{"compound": "Sn + Xe system (two neutral atoms in free space)", "system": "lowest-energy state found, classical scattering from the repulsive branch, as a function of c.m. collision energy", "method": "scalar-relativistic ωB97M-V", "remark": "not checked against measurements", "diffusion cross section at 100 eV [Å²]": 6.07, "diffusion cross section at 300 eV [Å²]": 3.79, "diffusion cross section at 1000 eV [Å²]": 2.14, "diffusion cross section at 3000 eV [Å²]": 1.14}
{"compound": "thermal ALD of Rh on Rh(211) from Rh(cod)Cp, then NH3", "system": "doses: 10 Pa for 2 s then 100 Pa for 10 s, with 5 s purges, cod: 1,5-cyclooctadiene", "method": "a mean-field microkinetic model on rev-vdW-DF2 (worse than guessing on published processes)", "remark": "this model missed its lab check; every site acts as a step edge in the model; the precursor already loosens a ligand as it lands; the model has no sink for the precursor's carbon, so any that stays limits growth; self-limited growth", "net Rh deposition per ALD cycle at 400 °C [atoms/nm²]": 1.2}
{"compound": "reaction Ru(Me-amd)2(CO)2(g) + 2 H2O(g) → Ru(s) + 2 CH3NC(CH3)NCH2(g) + 2 CO2(g) + 3 H2(g)", "system": "Me-amd: N,N'-dimethylacetamidinate", "method": "ωB97M(2) with measured sublimation enthalpies", "remark": "the same calculation in ωB97M-V missed its lab check", "ΔHr at 298 K [eV]": 3.03}
{"compound": "[B(H3SiO4)(OH)3]⁻ in aqueous solution", "system": "tetrahedral, singlet, ligand bound by 1 O, protonated at O ×3; ligand, in any protonation state: silicate", "method": "ωB97M-V/SMD//B3LYP-D4 with no outer waters", "highest occupied orbital eigenvalue εH [eV]": -10.129, "energy of the lowest unoccupied molecular orbital (which may be diffuse) [eV]": 0.655, "Gibbs energy of solvation in a continuum solvent [kJ/mol]": -305.0, "μ about the COM [D]": 3.79}
{"compound": "amorphous SiO2 with 4.1 OH per nm²", "system": "pentakis(dimethylamido)tantalum adsorbed on a full inhibitor layer of bis(dimethylamino)dimethylsilane (bound by SiMe2(NMe2)2 + H* → SiC4H12N* + C2H7N; 2.1 per nm²), 1.45 nm² cell", "method": "transition-state theory on r2SCAN+rVV10", "remark": "not checked against measurements; one patch of a glass that a learned potential made; the slab has a lower form; with estimated vibrations", "Arrhenius activation energy Ea,des for desorption of the intact molecule, T = 250 °C [eV]": 0.71, "log10 of the prefactor of molecular desorption in s⁻¹ at 250 °C": 19.6, "common logarithm of k_des in s⁻¹ for the molecularly adsorbed species leaving intact at 150 °C": 11.2, "common logarithm of k_des in s⁻¹ for the molecularly adsorbed species leaving intact at 250 °C": 12.8}
{"compound": "half-Heusler MgCuSb", "space_group": "F-43m", "system": "structure optimized with r2SCAN", "method": "HSE06 + Boltzmann transport with a constant mean free path", "remark": "the same calculation in r2SCAN missed its lab check", "ordinary Hall coefficient for ωcτ ≪ 1 at 295 K (RH < 0 for electrons) [×10⁻¹⁰ m³/C]": 5.36}
{"compound": "K + Ba system (two neutral atoms in free space)", "system": "lowest electronic state found, relative to the separated-atom limit", "method": "scalar-relativistic Hartree-Fock", "remark": "not checked against measurements", "pair interaction energy at an interatomic distance of 2 Å [eV]": 10.40, "pair interaction energy at an interatomic distance of 2.2 Å [eV]": 6.300, "pair interaction energy at an interatomic distance of 2.4 Å [eV]": 3.969, "pair interaction energy at an interatomic distance of 2.6 Å [eV]": 2.629, "pair interaction energy at an interatomic distance of 2.8 Å [eV]": 1.820, "pair interaction energy at an interatomic distance of 3 Å [eV]": 1.295}
{"compound": "reaction MoH(EtCp)2* → Mo(EtCp)2* + H* on Mo(110)", "method": "rev-vdW-DF2", "breaking Mo-H bond distance at the TS [Å]": 2.50, "magnitude of the TS imaginary frequency with the slab atoms held fixed [cm⁻¹]": 284, "net adsorbate charge at the transition state from Bader analysis [e]": -1.51, "zero-point energy correction to the forward activation energy [eV]": -0.06}
{"compound": "SiC", "space_group": "F-43m", "system": "C_Si at the (111) intrinsic stacking fault, q = 0, with respect to the same defect in the bulk", "method": "r2SCAN (VASP)", "remark": "not checked against measurements", "relative energy of the site with local hexagonal stacking 0.3 Å from the fault midplane on the cation-face side [eV]": 0.021, "relative defect energy ΔE at a hexagonal (h) site 2.2 Å from the fault mid-plane towards the anion-polar face [eV]": 0.046, "relative energy of the site with local cubic stacking 2.8 Å from the fault midplane on the cation-face side [eV]": -0.014, "relative energy of the site in a cubic-stacked layer 4.7 Å from the fault centre towards the anion-terminated face [eV]": 0.009, "relative energy of the site in a cubic-stacked layer 12.3 Å from the fault centre towards the anion-terminated face [eV]": 0.000}
{"compound": "Sr + Cd system (two neutral atoms in free space)", "system": "lowest electronic state found, positive when Cd carries the partial positive charge", "method": "scalar-relativistic r2SCAN", "dipole moment function μ(R) at R = 1.3 Å [D]": -7.52, "dipole moment function μ(R) at R = 1.4 Å [D]": -7.77, "dipole moment function μ(R) at R = 1.5 Å [D]": -7.93, "dipole moment function μ(R) at R = 1.6 Å [D]": -8.04, "dipole moment function μ(R) at R = 1.8 Å [D]": -8.24, "dipole moment function μ(R) at R = 2 Å [D]": -2.33}
{"compound": "layered hexagonal (held flat) GaN with Ge on 6.25% of the cation sites and compensating vacancies on 2.08% of the cation sites", "system": "stress-free, one quasi-random Ga44Ge3N48 cell", "method": "HSE06 on r2SCAN+rVV10 geometries", "remark": "this method missed its lab check", "calculated bandgap energy (counting any defect levels) [eV]": 2.5}
{"compound": "gas-phase reaction HfCl3(OPh) → HfCl3 + OPh", "method": "r2SCAN-D4//PBE0-D3(BJ)", "remark": "not checked against measurements", "BDE_298 [kJ/mol]": 421.6}
{"compound": "amorphous InGaZnO4 of low density (5.24 g/cm³)", "system": "O atom (neighbours Ga at 1.78 Å (which has 4 O), Ga at 1.89 Å (4 O), Zn at 1.93 Å (4 O); 3.51 Å from the defect) at an O vacancy holding one H (charge -1; as H on metal; the missing O was bonded to 2 In and 1 Zn; nearest metals In at 1.6 Å, In at 1.8 Å, Zn at 2.2 Å, Zn at 2.6 Å and In at 3.4 Å)", "method": "r2SCAN meta-GGA", "remark": "such values missed their lab check; a learned potential made the glass; metals trap two of the electrons, and in HSE06 such forms are almost never as stable as charge +1", "oxygen-17 quadrupolar coupling C_Q [MHz]": 5.18, "quadrupolar asymmetry parameter ηQ": 0.46}
{"compound": "diamond cubic Si", "space_group": "Fd-3m", "system": "C on Si's site next to a vacancy of Si, charge -1, Cs symmetry, local vibrational mode: the 2nd highest of 2", "method": "HSE06 at r2SCAN's lattice", "harmonic mode frequency ω (64-site supercell, Brillouin zone sampled at one point) [cm⁻¹]": 762}
{"compound": "gas-phase dissociative electron attachment e⁻ + Si(OEt)4 → Si(OEt)3⁻ + OEt", "method": "ωB97M-V//ωB97X-D3(BJ)", "remark": "not checked against measurements; a structure keeps a stray imaginary mode", "thermochemical threshold at 0 K [eV]": 3.77}
{"compound": "the aqueous cleavage of the Ge-H bond of GeH(GeH3)2-H (a cluster model of germanium) by water", "system": "no further explicit waters, etchant at 1 mol/L, direct path with no adduct", "method": "DLPNO-CCSD(T)/CBS//B3LYP-D4 plus ωB97M-V/SMD solvation", "remark": "this method missed its lab check; the change with temperature is unreliable; ωB97M-V's barriers for Ge and SiGe are far above those from measured etch rates", "log10(k_Eyring/s⁻¹) per bond at 80 °C in pure water": -21.9, "log10(k_Eyring/s⁻¹) per bond at 160 °C in pure water": -16.2}
{"compound": "wz-AlN with a cation-site Sc concentration of 25%", "system": "(0001) thin film under -1% biaxial strain, one quasirandom Al36Sc12N48 supercell, monodomain state", "method": "DFT (PBEsol)", "remark": "not checked against measurements", "piezoelectric tensor element e33 [C m⁻²]": 2.03, "piezoelectric tensor element e31 [C m⁻²]": -0.77, "piezoelectric tensor element e15 [C m⁻²]": -0.35, "effective e31 of a clamped film [C m⁻²]": -1.82}
{"compound": "monoclinic ZrO2", "system": "carbon–vacancy defect pair (C_{O}–V_{O}), charge -2, on the O site with 4 Zr at 2.15 to 2.27 Å, atom: C with 4 Zr at 2.11 to 2.18 Å and 2 O at 2.64 to 2.73 Å, part of the defect", "method": "r2SCAN ΔSCF", "remark": "such values missed their lab check", "initial-state component of the C 1s XPS chemical shift, referenced to the carbon interstitial in the +4 charge state [eV]": -10.24}
{"compound": "wz-ZnO with a cation-site Cd concentration of 8.33%", "system": "unstressed single-domain crystal, disorder represented by a single Zn44Cd4O48 quasirandom cell", "method": "r2SCAN+rVV10", "remark": "not checked against measurements", "piezoelectric tensor element e33 [C m⁻²]": 1.37, "piezoelectric tensor element e31 [C m⁻²]": -0.68, "piezoelectric tensor element e15 [C m⁻²]": -0.54, "effective e31 of a clamped film [C m⁻²]": -1.44}
{"compound": "2H-MoS2", "space_group": "P63/mmc", "system": "vacancy of S next to a vacancy of S, 2H polytype, at the measured lattice, charge 0", "method": "r2SCAN meta-GGA", "remark": "the vacancy's electrons may be shared out unevenly", "Q_Mo (Bader, single atom at r = 1.6 Å from the defect centre) [e]": 0.89, "Mo Bader charge (mean of 2 atoms, 1.7 Å from defect centre) [e]": 0.90, "S Bader charge (mean of 12 atoms, 3.4 Å from defect centre) [e]": -0.62, "Q_S (Bader, single atom at r = 5.0 Å from the defect centre) [e]": -0.62}
{"compound": "hydrogen interstitial (H_i) in amorphous In-Zn oxide with In:Zn = 1:5", "system": "150-atom supercell, sample 2", "method": "HSE06 hybrid DFT", "remark": "a learned potential made the glass; not checked against measurements; the RPA puts such levels lower in energy", "Ec − E(+1/-1) between the ground-state sites of the two charge states (q = -1: hydride only) [eV]": -1.23, "trap depth below EC of the (+1/-1) level, with the energetically preferred site taken for each charge [eV]": -1.20}
{"compound": "a-La2Si2O7", "system": "reaction Si-O + H2O → Si-OH + H-O of one molecule with one Si-O bond, reaction at Si in 4-fold O coordination, cleaving a representative 1.6 Å bond to O that is linked to 1 Si and 2 La at 124° and 134° to the cleaved bond", "method": "transition-state theory on r2SCAN+rVV10", "remark": "not checked against measurements; a learned potential made the glass; other bonds change too; may be several orders of magnitude too high; the search is unsure in glasses with a metal; the highest of 3 saddles; rough, as the saddle's unstable mode wasn't resolved; a higher saddle may lie on the way; no tunnelling or back reaction", "log10 of the rate in s⁻¹, normalized per bond, at the equilibrium gas loading for 1 bar and 25 °C": -15.3}
{"compound": "H2F3⁻-mediated Si–O bond scission in the SiO2 model cluster Si(OH)F2-OSiH3 in water", "system": "3 extra explicit H2O, [etchant] = 1 M, associative pathway", "method": "ωB97M-V/C-PCM//B3LYP-D4", "remark": "this method missed its lab check", "largest free energy barrier at 25 °C measured from the reactants or any preceding minimum [kJ/mol]": 31.7, "lg(k/s⁻¹) per bond from Eyring theory at 25 °C and c(etchant) = 1 mol/L": 7.2}
{"compound": "amorphous organosilicate dielectric (SiCOH) averaging 0.67 methyl groups per silicon atom (simulated as Si27C18O45H54)", "system": "one H2 molecule, diffusion bottleneck in a single cell, its center 1.58 Å from the closest atom of the guest-free glass, closest contact d(H···H) = 2.11 Å", "method": "transition-state theory on r2SCAN+rVV10", "remark": "not checked against measurements; the glass is a bond-switching model; uncertain by an order of magnitude or more; a real film may be far more permeable", "common logarithm of that cell's permeation coefficient in mol/(m s Pa) for a dilute gas at 25 °C": -14.5, "common logarithm of that cell's permeation coefficient in mol/(m s Pa) for a dilute gas at 200 °C": -13.8, "common logarithm of that cell's permeation coefficient in mol/(m s Pa) for a dilute gas at 400 °C": -13.3}
{"compound": "dissociative electron capture by gaseous SnCl4 to give SnCl3 + Cl⁻", "method": "PBE0-D3(BJ)//ωB97X-D3(BJ)", "remark": "not checked against measurements", "thermochemical threshold at 0 K [eV]": -0.04}
{"compound": "Cu", "space_group": "Fm-3m", "system": "Cl atom adsorption on the (111) surface, unreconstructed (557) vicinal, 12.4 Å wide terraces bounded by close-packed A steps (square microfacets), Cl in mid-terrace hcp hollows with 3 bonds to terrace Cu, adsorbates 7.6 Å apart parallel to the steps", "method": "DFT (PBEsol)", "remark": "converged only to about 0.04 eV", "change in work function (Φ − Φ_clean) [eV]": 0.09}
{"compound": "an isolated pair of neutral Sc and Co atoms", "system": "lowest electronic state found, classical scattering by the repulsive part of the potential, by centre-of-mass energy", "method": "scalar-relativistic ωB97M-V", "remark": "not checked against measurements", "diffusion cross section at 100 eV [Å²]": 2.87, "diffusion cross section at 300 eV [Å²]": 1.79, "diffusion cross section at 1000 eV [Å²]": 0.992, "diffusion cross section at 3000 eV [Å²]": 0.497}
{"compound": "reaction Al(CH3CH(CH2)CH3)2(CH2CHCH2)* → Al(CH3CH(CH2)CH3)2* + CH2CHCH2* on Al/Ni-terminated NiAl(110)", "method": "harmonic transition-state theory on rev-vdW-DF2", "remark": "this method missed its lab check on barriers", "log10 of the forward rate coefficient in s⁻¹ at 200 °C": 11.0, "log10 of the forward rate coefficient in s⁻¹ at 300 °C": 11.3, "log10 of the forward rate coefficient in s⁻¹ at 400 °C": 11.4, "log₁₀(k_−1/s⁻¹), reverse step, per site with θ = 1 for each reacting adsorbate, T = 300 °C": 7.6, "log10 of the fraction of gas-phase collisions with the surface that lead to reaction at 300 °C": 0.0}
{"compound": "gaseous SeO2(OH)2", "system": "name: dihydroxodioxoselenium", "method": "binary-encounter-Bethe (BEB) theory on Hartree-Fock orbitals with an ωB97M-V threshold", "remark": "not checked against measurements", "Maxwellian electron-impact ionization rate coefficient at Te = 2 eV [m³/s]": 4e-17, "Maxwellian electron-impact ionization rate coefficient at Te = 3 eV [m³/s]": 5.4e-16, "Maxwellian electron-impact ionization rate coefficient at Te = 5 eV [m³/s]": 5.3e-15, "Maxwellian electron-impact ionization rate coefficient at Te = 10 eV [m³/s]": 3.9e-14}
{"compound": "[1-10](118) symmetric tilt grain boundary in C11b-type MoSi2", "method": "RPBE", "remark": "not checked against measurements", "grain boundary energy per unit area [J/m²]": 1.970}
{"compound": "m-Hf0.5Zr0.5O2 (111) slab in vacuum (P21/c, 5 cation layers)", "system": "clean surfaces, Hf and Zr occupying alternate lattice planes", "method": "r2SCAN+rVV10", "remark": "not checked against measurements", "interlayer separation Δz between cation planes 1 and 2 (plane 1 at the surface, two-face average) [Å]": 2.817, "interlayer separation Δz between cation planes 2 and 3 (plane 1 at the surface, two-face average) [Å]": 2.830}
{"compound": "CaPtSn", "space_group": "Pnma", "system": "after r2SCAN structural relaxation, unit cell with b < a < c", "method": "r2SCAN + Boltzmann transport with a constant relaxation time", "remark": "this method missed its lab check on Hall coefficients for a constant mean free path; the mean Hall coefficient's sign depends on the scattering that is assumed", "ordinary low-field Hall coefficient RH for B ∥ a at 295 K (negative for electrons) [×10⁻¹⁰ m³/C]": 4.49, "normal Hall coefficient at 295 K (low field along b, negative for n-type conduction) [×10⁻¹⁰ m³/C]": -2.82, "295 K low-field ordinary Hall coefficient (B along c, electrons negative, holes positive) [×10⁻¹⁰ m³/C]": -0.349, "295 K ordinary Hall coeff. (low field, avg. over directions, − for electrons, + for holes) [×10⁻¹⁰ m³/C]": 0.441}